Simulation summary

Within PBE+U, HgFe2O4 in I41/amd is found to have a volume of 13 Å³ per atom.